Formula & System & Method & Remark & 0 K thermochemical threshold energy [eV] \\
\hline
dissociative electron attachment to gas-phase SnCl$_2$(CO) yielding Cl⁻ and SnCl(CO) & - & r²SCAN-D4//ωB97X-D3(BJ) & not checked against measurements & 0.13 \\
CH$_3$⁻ + CHF fragmentation channel in DEA to gaseous CH$_3$CHF & parent molecule: 1-fluoroethyl radical & PBE0-D3(BJ)//ωB97X-D3(BJ) & not checked against measurements & 4.14 \\
the gas-phase dissociative ionization e⁻ + Ru(OAc) → Ru + OAc⁺ (rearranged) + 2 e⁻ & - & PBE0-D3(BJ)//ωB97X-D3(BJ) & not checked against measurements; an atom's spin-orbit lowering may be too small & 11.29 \\
Cl⁻ formation from gaseous ZrH$_2$Cl by electron-induced ion-pair dissociation, leaving ZrH$_2$⁺ & - & r²SCAN-D4//ωB97X-D3(BJ) & not checked against measurements; a structure keeps a stray imaginary mode & 8.88 \\
gas-phase ion-pair formation e⁻ + RhCp(SMe2) → RhCp⁻ + Me2S⁺ + e⁻ & - & r²SCAN-D4//ωB97X-D3(BJ) & not checked against measurements; a ground state's spin is unsure & 9.15 \\
dissociative electron attachment to gas-phase PbS$_2$ yielding S⁻ and PbS & - & PBE0-D3(BJ)//ωB97X-D3(BJ) & not checked against measurements & -0.20 \\
ion-pair production in the gas phase (e + W(CO)$_5$(OH$_2$) → H$_2$O⁺ + W(CO)$_5$⁻ + e) & - & ωB97M-V//ωB97X-D3(BJ) & not checked against measurements & 11.30 \\
dissociative electron attachment to gas-phase SiCl$_3$(NiPr$_2$) producing SiCl$_3$⁻ and NiPr$_2$ & - & r²SCAN-D4//ωB97X-D3(BJ) & not checked against measurements & 1.01 \\